Computed values

Calculations on B1 magnesium selenide (-1% biaxial strain in the (001) plane) with HSE06 yield a computed minimum vertical band gap of 3.607 eV. In the lab, unstrained MgSe (zincblende, F-43m) shows a band gap of 4.0 eV.
With HSE06, we obtain for LiO₂Sc [P6₃/mmc, No. 194] a computed minimum vertical band gap of 5.317 eV.
Calculations on C₂H₃AgClN [P2₁/m, No. 11] (at 4.5 GPa) with HSE06+D3(BJ) yield a computed minimum vertical band gap of 4.163 eV.
Calculations on zinc-blende cadmium sulphide (+1.5% shear strain between [110] and [001]) with PBEsol+D3(BJ) yield a computed minimum vertical band gap of 0.903 eV. As measured, unstrained CdS (sphalerite, F-43m) has a band gap of 2.4 eV.
With HSE06, we obtain for Ga5N2As3 [I-4m2] a computed minimum vertical band gap of 0.770 eV.
Calculations on Se₂Te [C2/m, No. 12] (-3% biaxial strain in the (100) plane) with PBEsol+D3(BJ) yield a computed minimum vertical band gap of 0.615 eV.
With WC, we obtain for SSc₂Se₂ [Immm, No. 71] a computed minimum vertical band gap of 0.958 eV.
Calculations on β-Ga2O3 [C2/m] (-2% uniaxial strain along [010]) with HSE06 yield a computed minimum vertical band gap of 4.311 eV. In the lab, unstrained Ga2O3 (β, monoclinic, C2/m) shows a smallest direct gap of 4.76 eV.
Calculations on O₈SrW₂Zn [I-4, No. 82] with r2SCAN yield a computed minimum vertical band gap of 3.172 eV.
With B3LYP, we obtain for Al₃As₂Sb [P3m1, No. 156] (at 1 GPa) a computed minimum vertical band gap of 1.691 eV.
With HSE12s, we obtain for As₂Li₂MgZn [P-4m2, No. 115] a computed minimum vertical band gap of 1.796 eV and a directional harmonic mean hole mass ⟨1/m_h*⟩⁻¹ of 0.240 m0.
With evGW@r2SCAN, we obtain for PtTeBr2 [P21/m] (on the lattice of PtTeCl2) a computed minimum vertical band gap of 2.228 eV.
Calculations on Ag2GaAlS4 [I-4] with DD-r2SCANH yield a computed minimum vertical band gap of 3.212 eV.
Calculations on K3RbIn2Sb2 [Pm] with r2SCAN yield a computed minimum vertical band gap of 0.523 eV.
With r2SCAN, we obtain for Cd₅SSeTe₃ [R3m, No. 160] (-0.8% uniaxial strain along [0001]) a computed minimum vertical band gap of 0.619 eV.
With PBEsol, we obtain for InAlPSb [Pmm2] (-3% biaxial strain in the (001) plane) a computed minimum vertical band gap of 0.200 eV.
Calculations on B3 zinc(II) oxide (+2.4% uniaxial strain along [001]) with PBEsol0 yield a computed minimum vertical band gap of 3.031 eV, an E(ε) − E(0) of 1.376 meV per atom and an applied uniaxial stress (σ > 0 for tension) of 1.661 GPa. Experimentally, unstrained ZnO (zinc blende, F-43m) has a band gap of 3.27 eV.
With HSE06@PBE, we obtain for SrZn2As2 [P-3m1] a computed minimum vertical band gap of 1.094 eV.
Calculations on Ba₂IP [R3m, No. 160] with AM05 yield a computed minimum vertical band gap of 1.446 eV.
With optB86b-vdW, we obtain for AgC₂K [P4/mmm, No. 123] a computed minimum vertical band gap of 2.501 eV.
With HISS, we obtain for Al₂AsB₂P₃ [P3m1, No. 156] (+4.5% shear strain between [0001] and [11-20]) a computed minimum vertical band gap of 1.426 eV, an E(ε) − E(0) of 5.539 meV per atom and a shearing stress (τ) of 2.426 GPa.
With MS0, we obtain for thallium hexafluoroarsenate (TlAsF₆) [R-3m, No. 166] (on the lattice of TlSbF6) a computed minimum vertical band gap of 5.257 eV.
Calculations on Al₂SSe [R3m, No. 160] (on the lattice of Ga2SeS) with LDA yield a computed minimum vertical band gap of 1.974 eV.
Calculations on BInN₂ [P-4m2, No. 115] with HSEsol yield a computed minimum vertical band gap of 1.999 eV.
With LC-ωPBE, we obtain for 6H-silicon carbide [P6₃mc, No. 186] (+1% biaxial strain in the (10-10) plane) a computed minimum vertical band gap of 9.142 eV. Experimentally, unstrained SiC (3C, F-43m) has a smallest direct gap of 6.0 eV (298 K).
Calculations on Br₆PbRbTl [P312, No. 149] (+0.75% biaxial strain in the (11-20) plane) with r2SCAN+rVV10 yield a computed minimum vertical band gap of 1.873 eV.
With HSE06, we obtain for BaO₈Sb₂Zr [P-3m1, No. 164] a computed minimum vertical band gap of 4.460 eV.
With optPBE-vdW, we obtain for Na₂O₄Pd₃ [Immm, No. 71] (-2% uniaxial strain along [001]) a computed minimum vertical band gap of 0.315 eV.
Calculations on Lu₂MgO₄ [Cmce, No. 64] with HSE06 yield a computed minimum vertical band gap of 5.415 eV.
Calculations on Zn6Se5O [Pm] (on the lattice of Zn6S5O) with HSE06 yield a computed minimum vertical band gap of 1.235 eV.
Calculations on K2NiF4-type rubidium tetrafluorozincate [I4/mmm, No. 139] with HSE06 yield a computed minimum vertical band gap of 7.799 eV.
Calculations on 2H-CuO₂Y [P6₃/mmc, No. 194] (+1% biaxial strain in the (0001) plane, other dimensions held) with GW (G0W0@r2SCAN) yield a computed minimum vertical band gap of 3.746 eV.